Calculated properties

Q: What does r2SCAN give for GdPdTl (P-62m)?
A: The states at the Fermi level per eV per atom of its element (Gd 5d) is 0.67, the states at the Fermi level per eV per atom of its element (Gd 4f) is 0.065, the states at the Fermi level per eV per atom of its element (Pd 4d) is 0.14, the states at the Fermi level per eV per atom of its element (Tl 6s) is 0.025 and the states at the Fermi level per eV per atom of its element (Tl 6p) is 0.58.

Task: estimate the r2SCAN result for ScTa4Mn5 (P4/mmm, no. 123).
Answer: states at the Fermi level per eV per atom of its element (Sc 3d) 1.19, states at the Fermi level per eV per atom of its element (Ta 5d) 0.28 and states at the Fermi level per eV per atom of its element (Mn 3d) 0.44